Simulation summary

Q: What does LAK on r²SCAN geometries give for an In atom (with a share of the trapped electrons; neighbours O at 2.05, 2.12 and 2.35 Å; nearest metal In at 2.77 Å; 2.67 Å from the defect) at interstitial H (charge -1; as a hydroxyl; nearest metals Zn at 2.4 Å, Zn at 2.5 Å, In at 2.7 Å, In at 2.8 Å and In at 3.0 Å) in amorphous In-Zn-O with In:Zn = 2:1 (remark: such values missed their lab check, which had only other elements; a learned potential made the glass; metals trap two of the electrons, and in HSE06 such forms are almost never as stable as charge +1; includes a lasting rearrangement of the glass)?
A: The ¹¹⁵In C_Q is -451 MHz and the quadrupole asymmetry parameter η is 0.72.

Q: What does r²SCAN with semicore states give for an In atom (bonded to 7 O at 2.10 to 2.62 Å) in amorphous mixed oxide of indium, gallium and zinc in the atomic proportions 3:2:1 (defect-free, melt-quenched sample 4) (remark: such values missed their lab check, which had only other elements; a learned potential made the glass)?
A: The ¹¹⁵In C_Q is -339 MHz.

Task: estimate the r²SCAN result for an In atom (bonded to 6 O; 3.95 Å from the defect) at interstitial H (charge -1; as a hydroxyl; nearest metals Ga at 2.3 Å, In at 2.6 Å, In at 2.8 Å, In at 2.8 Å and Ga at 3.0 Å) in amorphous mixed oxide of indium, gallium and zinc in the atomic proportions 3:1:2 (remark: such values missed their lab check, which had only other elements; a learned potential made the glass; it may ionize in a larger cell; metals trap two of the electrons, and in HSE06 such forms are almost never as stable as charge +1).
Answer: ¹¹⁵In C_Q -88 MHz and quadrupole asymmetry parameter η 0.50

Task: estimate the LAK on r²SCAN geometries result for an In atom (bonded to 6 O; 3.63 Å from the defect) at interstitial H (charge -1; as a hydroxyl; nearest metals Zn at 2.4 Å, In at 2.4 Å, Zn at 2.4 Å, In at 2.5 Å and Zn at 2.9 Å) in amorphous mixed oxide of indium, gallium and zinc in the atomic proportions 5:1:6 (remark: such values missed their lab check, which had only other elements; a learned potential made the glass; the structure isn't a minimum in HSE06; it may ionize in a larger cell; metals trap two of the electrons, and in HSE06 such forms are almost never as stable as charge +1).
Answer: ¹¹⁵In C_Q -137 MHz

Q: What does LAK on r²SCAN geometries give for an In atom (bonded to 5 O; 3.66 Å from the defect) at interstitial H (charge -1; as a hydroxyl; nearest metals In at 2.5 Å, In at 2.7 Å, In at 2.7 Å, In at 2.7 Å and In at 2.8 Å) in amorphous In-Ga-O with In:Ga = 2:1 (remark: such values missed their lab check, which had only other elements; a learned potential made the glass; metals trap two of the electrons, and in HSE06 such forms are almost never as stable as charge +1; includes a lasting rearrangement of the glass; the sign means little, as η is near 1)?
A: The ¹¹⁵In C_Q is -194 MHz.

Q: What does r²SCAN give for an In atom (bonded to 6 O; 2.82 Å from the defect) at interstitial H (charge +1; as a hydroxyl; nearest metals In at 2.5 Å, Ga at 2.7 Å, In at 2.7 Å, In at 2.8 Å and Ga at 2.9 Å) in amorphous In-Ga-O with In:Ga = 1:1 (remark: such values missed their lab check, which had only other elements; a learned potential made the glass)?
A: The ¹¹⁵In C_Q is 137 MHz and the quadrupole asymmetry parameter η is 0.64.

Q: What does HSE06 on r²SCAN geometries give for an In atom (bonded to 6 O; 3.84 Å from the defect) at an O vacancy with one H 3.1 Å away (charge -1; as H on metal; the missing O was bonded to 4 In; the metals nearest to the vacant site are In at 1.7 Å, In at 1.9 Å, In at 2.2 Å, In at 3.1 Å and In at 3.7 Å) in amorphous mixed oxide of indium, gallium and zinc in the atomic proportions 10:1:1 (remark: such values missed their lab check, which had only other elements; a learned potential made the glass; it may ionize in a larger cell; metals trap two of the electrons, and in HSE06 such forms are almost never as stable as charge +1)?
A: The ¹¹⁵In C_Q is -145 MHz.

Task: estimate the LAK on r²SCAN geometries result for an In atom (bonded to 5 O at 2.07 to 2.24 Å) in a-In2O3 (defect-free, melt-quenched sample 5) (remark: such values missed their lab check, which had only other elements; a learned potential made the glass).
Answer: ¹¹⁵In C_Q -220 MHz

Task: estimate the LAK on r²SCAN geometries result for an In atom (bonded to 6 O at 2.10 to 2.46 Å) in amorphous In-Ga-Zn oxide (In:Ga:Zn = 1:1:4) (defect-free, quenched sample 5) (remark: such values missed their lab check, which had only other elements; a learned potential made the glass).
Answer: ¹¹⁵In C_Q 202 MHz

Task: estimate the LAK on r²SCAN geometries result for an In atom (bonded to 6 O; 3.61 Å from the defect) at interstitial H (charge -1; as H on metal; nearest metals Ga at 1.6 Å, In at 2.8 Å, In at 3.1 Å, In at 3.3 Å and Ga at 3.3 Å) in amorphous mixed oxide of indium, gallium and zinc in the atomic proportions 4:1:1 (remark: such values missed their lab check, which had only other elements; a learned potential made the glass; usually not the lowest form at this charge).
Answer: ¹¹⁵In C_Q 143 MHz

Task: estimate the LAK on r²SCAN geometries result for an In atom (bonded to 5 O; 2.20 Å from the defect) at an O vacancy (charge +2; the missing O was bonded to 1 In and 2 Zn; nearest metals Zn at 2.0 Å, In at 2.2 Å, Zn at 2.4 Å, Ga at 2.7 Å and Ga at 2.7 Å) in amorphous InGaZnO4 (remark: such values missed their lab check, which had only other elements; a learned potential made the glass; the sign means little, as η is near 1).
Answer: ¹¹⁵In C_Q 257 MHz

Task: estimate the LAK on r²SCAN geometries result for an In atom (bonded to 6 O at 2.10 to 2.33 Å) in amorphous In-Zn-O with In:Zn = 1:2 (defect-free, melt-quenched sample 7) (remark: such values missed their lab check, which had only other elements; a learned potential made the glass).
Answer: ¹¹⁵In C_Q 236 MHz